Q: What does HSE give for ordered In0.2Ga0.8As0.2Sb0.8 in No. 44?
A: The theoretical bandgap is 0.64 eV.

Task: estimate the GGA-PBEsol result for ZnSr2AsSb in No. 36.
Answer: GH 26.30 GPa, Hill Young's modulus EH 64.11 GPa, maximum phonon frequency at Γ (simulation cell) 220.4 cm-1, Hill-averaged Poisson ratio 0.219, aggregate compressional wave velocity VP 3.829 km/s and aggregate shear-wave velocity VS 2.297 km/s

Q: What does MS1 give for Pb substituting for Sn in PtPd9Sn2 in P4/mmm (1 in 8) (remark: doubtful: it includes the strain energy of another functional's geometry)?
A: The energy of substitution is 1.20 eV.

Q: What does rVV10 give for PtSnZr2Se8 in No. 156?
A: The near-Fermi-level density of states (DOS, window half-width ≈ 0.4 eV) is 0.184 states/eV per atom.

Task: estimate the HSE result for NiBa3O4 in No. 167.
Answer: theoretical largest Eg near the Fermi energy 3.536 eV, theoretical electronic gap between occupied and empty levels 3.536 eV and maximum local spin moment 1.509 Bohr magnetons

Task: estimate the r2SCAN+SOC result for Ni substituting for Cu in Zr2CuTe4 in I41/amd (1 in 4).
Answer: near-Fermi-level density of states (DOS, window half-width ≈ 0.4 eV) 0.488 states/eV per atom

Task: estimate the GGA-PBEsol result for a neutral Sc vacancy (next to 1 Se, 2 Si and 3 Te) in Sc8Si3Te4Se in R-3m (32-atom cell, from the pure elements).
Answer: defect formation enthalpy ΔHf 3.08 eV

Task: estimate the TASK result for SnMgCs2Te4 in No. 121.
Answer: theoretical minimum direct band gap 2.277 eV

Q: What does PET-OMAD-S (machine-learned potential) give for Cu3Ca3AsPSb in No. 190?
A: The GH is 48.15 GPa, the Hill Young's modulus EH is 118.2 GPa, the maximum phonon frequency at Γ (simulation cell) is 312.4 cm-1, the energy of mixing ΔE_mix (reference states: Ca3Cu3As2Sb and Ca3Cu3P2Sb, both in space group P-62m) is 0.400 meV per atom, the Hill-averaged Poisson ratio is 0.227 and the aggregate compressional wave velocity VP is 5.057 km/s.

Q: What does GGA-PBEsol give for NbMnO4 in No. 119?
A: The aggregate shear-wave velocity VS is 3.225 km/s and the Debye temperature derived from elastic moduli is 473.1 K.

Q: What does MACE-MPA-0 (machine-learned potential) give for V5SeS3 in No. 8?
A: The mean atomic volume is 14.5 A^3/atom.

Q: What does HSE give for the BiAuCa2 (110) surface in No. 225 (7.9 Å slab) (remark: doubtful: it includes the strain energy of another functional's geometry)?
A: The surface energy σ is 0.57 J/m².

Q: What does GGA-PBEsol give for the AlMoTaTi (110) surface in No. 99 (6.9 Å slab)?
A: The surface energy σ is 2.44 J/m².

Q: What does PET-MAD-S 1.6 (machine-learned potential) give for Sn substituting for Sb (site 2 of 3) in In5As2Sb3 in Cm (1 in 9)?
A: The energy of substitution is 0.89 eV.

Q: What does SOGGA give for the Al2CuNi (11-20) surface in No. 160 (6.8 Å slab) (remark: doubtful: it includes the strain energy of another functional's geometry)?
A: The surface energy σ is 1.63 J/m².

Q: What does GGA-PBEsol give for Zn3Mg2S3O2 in No. 1?
A: The aggregate shear-wave velocity VS is 2.865 km/s and the Debye temperature derived from elastic moduli is 377.6 K.

Q: What does HISS give for the Al4Cu (0001) surface in No. 166 (11.1 Å slab)?
A: The near-Fermi-level density of states (DOS, window half-width ≈ 0.2 eV) is 0.248 states/eV per atom.

Q: What does BEEF-vdW give for Zn3Ni2Ge in No. 227?
A: The near-Fermi-level density of states (DOS, window half-width ≈ 0.4 eV) is 0.331 states/eV per atom.

Q: What does r²SCAN give for Fe_{Ni} in Ni2PdSc3 in No. 123 (1 of 8 replaced)?
A: The cell length a is 3.177 Å, the lattice parameter c is 9.674 Å, the ⟨dNN⟩ (dopant site, 8-fold coordination) is 2.720 Å and the relative change in volume per atom is -0.413 %.

Task: estimate the GGA-PBEsol result for the SnAuNiSb (11-20) surface in No. 156 (6.2 Å slab).
Answer: workfunction 4.66 eV

Task: estimate the MACE-MPA-0 (machine-learned potential) result for the Bi3Ni (010) surface in No. 62 (8.2 Å slab).
Answer: surface energy σ 0.45 J/m²

Task: estimate the GGA-PBEsol result for PbCs2Br4 in No. 12.
Answer: Debye temperature derived from elastic moduli 126.3 K

Q: What does HISS+SOC give for the Li2KSb (100) surface in No. 59 (14.2 Å slab)?
A: The theoretical minimum direct band gap is 1.818 eV.

Q: What does GGA-PBEsol give for the PtCe (110) surface in No. 63 (3.6 Å slab)?
A: The workfunction is 2.36 eV.